Computed values

RPBE gives the Ag_Nb-Vac_Nb associate in cubic Nb [Im-3m] (in the most stable geometry along its diffusion pathway) (remark: a rival form or path lies close; the same calculation in PBEsol missed its lab check) a relaxation volume of -7.8 Å³.
LDA predicts that Mn at the Σ3 (111)[1-10] symmetric tilt grain boundary (coherent twin) in fcc Rh (substituting for Rh, 3.2 solute atoms per nm²) has a magnetic moment of the Mn solute of 2.73 μB.
rev-vdW-DF2 predicts that SiBr3CH3* → SiBr2CH3* + Br* on the Si-terminated C54-TiSi2(111) surface has a Si-Br distance in the transition state (breaking bond) of 2.42 Å, a magnitude of the transition state's imaginary frequency (rigid slab) of 97 cm-1, a net Bader charge on the adsorbate in the transition state of -0.28 e and a zero-point correction to the forward barrier of -0.02 eV.
scalar-relativistic r2SCAN gives a neutral Cr atom interacting with a neutral Bi atom in vacuum (energetically lowest electronic state obtained) a highest occupied orbital energy (2.2 Å apart) of -5.11 eV and a highest occupied orbital energy (2.4 Å apart) of -5.05 eV.
r²SCAN gives polar orthorhombic (Pca21) Hf0.5Zr0.5O2 with In on 12.5% of the cation sites and Nb on 12.5% of the cation sites (stress-free, one quasi-random Hf12Zr12In4Nb4O64 cell, uniform polarization reversal with the polar and spacer layers swapping roles) (remark: the same calculation in r2SCAN+rVV10 missed its lab check; another path to the same state is lower; real films switch at far lower fields) an intrinsic coercive field from the path's steepest slope (forward) of 14.0 MV/cm and an intrinsic coercive field from the path's steepest slope (backward) of 11.4 MV/cm.
r²SCAN gives N on O's site in amorphous In-Ga-Zn oxide (In:Ga:Zn = 5:1:3) (at an O site originally bonded to Zn at 1.90 Å, Zn at 2.10 Å, In at 2.11 Å, In at 2.15 Å, Fermi level at the conduction band minimum, against ½N2 and ½O2) (remark: a learned potential made the glass; not checked against measurements, and a related check on crystals missed; one site in one model) a formation energy (charge +1) of 5.22 eV and a formation energy (charge -1) of 4.30 eV.
rev-vdW-DF2//r2SCAN+rVV10 gives H2S adsorbed on Si(111) with monolayer OH termination of the top Si atoms (adsorbed as the whole molecule, 0.87 per square nanometre) (remark: not checked against measurements; an idealized termination) an adsorption energy (negative if bound) of -0.44 eV.
LAK on r2SCAN geometries gives an O atom (neighbours Ga at 1.98 Å (which has 4 O), In at 2.13 Å (5 O), In at 2.24 Å (6 O), In at 2.25 Å (6 O); 2.62 Å from the defect) at an O vacancy holding two H (charge 0; as two H on metals; the missing O was bonded to 2 In and 2 Ga; nearest metals Ga at 2.1 Å, In at 2.1 Å, Ga at 2.2 Å, In at 2.5 Å and Ga at 3.3 Å) in amorphous In-Ga-O with In:Ga = 3:1 (remark: such values missed their lab check; a learned potential made the glass) a quadrupole coupling C_Q of ¹⁷O of 2.14 MHz and a field-gradient asymmetry η of 0.33.
LAK on r2SCAN geometries gives an O atom (bonded to 3 Ga at 1.84 to 2.10 Å) in amorphous In-Ga-O with In:Ga = 1:5 (sample 2, generated by quenching, no defect introduced) (remark: such values missed their lab check; a learned potential made the glass) a quadrupole coupling C_Q of ¹⁷O of 3.91 MHz.
a collision-limit estimate on r2SCAN-D4//PBE0-D3(BJ) gives the gas-phase reaction IrI4 → IrI3 + I (remark: not checked against measurements; a ground state's spin is unsure) a log10 of an upper bound on the high-pressure rate constant in s⁻¹ (200 °C) of -2.1, a log10 of an upper bound on the high-pressure rate constant in s⁻¹ (300 °C) of 1.2 and a log10 of an upper bound on the high-pressure rate constant in s⁻¹ (400 °C) of 3.5.
LAK on r2SCAN geometries predicts that a Ga atom (bonded to 5 O; 2.44 Å from the defect) at interstitial H (charge +1; as a hydroxyl; nearest metals Ga at 2.4 Å, Ga at 2.5 Å, Ga at 3.0 Å, Ga at 3.3 Å and Ga at 3.4 Å) in Ga2O3 in the amorphous phase (remark: such values missed their lab check; a learned potential made the glass) has a quadrupole coupling C_Q of ⁷¹Ga of 11.9 MHz.
PBEsol ΔSCF on r2SCAN+rVV10 geometries gives an N atom (bonded to 3 C) of gaseous N,N-dimethylpropylamine (NMe2Pr) (isolated molecule) a core-level N 1s binding energy (from the vacuum level, calibrated to one measured line) of 404.67 eV and a core-level N 1s binding-energy shift (relative to N bonded to 3 H in gaseous NH3) of -0.84 eV.
DD-PBE0 on HSE06 geometries predicts that the Ga_Zn-Vac_Zn associate in wurtzite ZnO [P6_3mc] (charge +1, spin 1, about Cs symmetry, nucleus: O with 4 Zn at 1.95 to 1.99 Å, 3.02 Å from the atom with the most spin, mean of 2 alike) has an isotropic ¹⁷O hyperfine coupling a of -2.12 MHz, an axial ¹⁷O hyperfine coupling b (A∥ = a + 2b) of -3.28 MHz, a quadrupole coupling eQVzz/h of ¹⁷O of -0.70 MHz and a net spin on the atom (in its Voronoi cell) of 0.035 electrons.
r2SCAN on r2SCAN+rVV10 geometries gives a surface Hf atom (bonded to 4 O and 2 F, and to Cl of the adsorbate; 1.1 Å below the adsorbate-free surface's top heavy atom) beside intact adsorbed HfCl4 on F-terminated monoclinic HfO2(001) (7.6 bridging F/nm²) (coverage = 0.95/nm2) (remark: one of several forms of this termination; the surface is metastable, as it has a lower form) a Bader charge of Hf (ground state) of 2.65 e and a Bader charge of Hf (with the core hole, counting its charge) of 2.79 e.
r2SCAN+rVV10//rev-vdW-DF2 gives OH(ads) on Ir(111) (1.9 CH3C5H4/nm² preadsorbed) (cell cross-section 1.61 nm^2) (remark: the same calculation in rev-vdW-DF2 missed its lab check on clean surfaces; the clean surface's cell may differ in width) a change in adsorption energy from the clean surface (positive if weaker) of -0.07 eV.
r2SCAN+rVV10 gives a free-standing (010) slab of antipolar orthorhombic (Pbca) ZrO2 with 8 cation layers (Miller indices referred to a 10.1 × 5.3 × 5.1 Å cell, clean surface) (remark: not checked against measurements; the k-mesh can miss a band edge) an ionisation energy (mean of both faces) of 8.16 eV, an electron affinity (mean of both faces) of 4.56 eV and a calculated band gap (counting any surface states) of 3.59 eV.
r²SCAN predicts that an O atom (bonded to 1 In, 1 Ga and 1 Zn; 3.06 Å from the defect) at an O vacancy (charge 0; the missing O was bonded to 2 In and 2 Zn; nearest metals Zn at 1.7 Å, In at 1.8 Å, In at 2.0 Å, Zn at 2.4 Å and Zn at 3.1 Å) in amorphous InGaZnO_x (In/Ga/Zn molar ratio 5/1/6) (remark: not checked against measurements; a learned potential made the glass; with the core hole its sign may differ) has an initial-state O 1s binding-energy shift (relative to its element's mean in the defect-free film) of -0.26 eV and an initial-state O 1s binding-energy shift (relative to the same atom without the defect) of 0.08 eV.
ωB97M-V//r2SCAN+rVV10 predicts that the reaction H2(g) + CH3* → H* + CH4(g) (exchange with a surface group; the molecule's H atom bonds to the surface group's C atom, and the rest of the molecule stays on the surface) at a surface Ga atom on otherwise clean GaN(11-20) surface (neighbouring N capped by H, 1.14 nm² simulation cell) (remark: not checked against measurements) has a transition-state energy (relative to the separated reactants) of 1.33 eV and a reverse barrier (from the adsorbed products) of 1.41 eV.
RPBE//rev-vdW-DF2 gives the fragmentation of adsorbed SiBrN(CH3)2 into N(CH3)2 and SiBr adspecies on Si-terminated TaSi2(10-12) an activation barrier from the adsorbed reactant of 0.30 eV.
PBE0-D3(BJ) on r2SCAN+rVV10 geometries gives the reaction Si-CH3 + H2 → Si-H + CH4 of one molecule with one Si-CH3 bond in organosilicate glass (SiCOH) with two methyl groups to three Si (modelled as Si27C18O45H54) (at the bond with the lowest transition state found) (remark: barely checked against measurements; the glass is a bond-switching model; probably about 0.2 eV too low, to judge by coupled cluster on molecules) an activation barrier (from the molecule's lowest state beside the bond) of 2.88 eV.
ωB97M-V/SMD//B3LYP-D4 predicts that the aqueous cleavage of the Si-O bond of Si(OSiH3)2(CH3)-OSiH3 (a cluster model of a low-k organosilicate) by H3PO4 (3 further explicit waters, etchant at 1 mol/L, associative path) (remark: this method missed its lab check; the change with temperature is unreliable) has a Gibbs energy barrier at 80 °C (largest rise from the reactants or any minimum reached first) of 100.6 kJ/mol, a log10 of the Eyring rate per bond in s⁻¹ (80 °C, 1 mol/L of etchant) of -2.0, a Gibbs energy barrier at 160 °C (largest rise from the reactants or any minimum reached first) of 118.9 kJ/mol and a log10 of the Eyring rate per bond in s⁻¹ (160 °C, 1 mol/L of etchant) of -1.4.
PBEsol predicts that nitrogen at the coincidence-lattice interface of rhodium (111) with the tantalum-terminated (0001) face of WC-type TaN (one impurity atom per 1.00 nm², near-coincidence match of 16:13 surface cells, in-plane rotation 13.9°, misfit accommodated by straining TaN 1.5% and 1.5%) (remark: the same calculation in r2SCAN missed its lab check; an idealized interface, with no sites tried inside the TaN; the conductor would break within itself first) has a Rice-Wang change in the work of separation per solute atom (negative if embrittling) (solute on the Rh fracture surface) of -0.12 eV.
HSE06-D3(BJ)//r2SCAN+rVV10 predicts that a neutral C atom on Ge's site in hydrogen-terminated Ge(110) surface (periodic surface cell, 1.36 nm²) (remark: r2SCAN+rVV10 missed its lab check) has a segregation energy from the sixth atomic layer to the top atomic layer (negative if favourable) of -1.70 eV, a segregation energy from the sixth atomic layer to the second atomic layer (negative if favourable) of -0.46 eV, a segregation energy from the sixth atomic layer to the third atomic layer (negative if favourable) of -0.10 eV and a segregation energy from the sixth atomic layer to the fourth atomic layer (negative if favourable) of -0.04 eV.
RPBE predicts that a single Ni adatom on the Ta(110) surface (remark: the same calculation in r2SCAN+rVV10 missed its lab check on metal adatoms) has an adsorption energy from the free atom (negative if bound) of -4.561 eV.